First-principles data

compound & space group & case & method & result \\
\hline
alpha-trisilicon tetranitride & P31c & biaxial ε_∥ = -2.4%, (0001) plane & PBE & avg. in-plane stress (+ = tension) -11.65 GPa \\
V2Hf2S7Se & P3m1 & - & r²SCAN & total magnetic moment per atom 0.17 μB per atom \\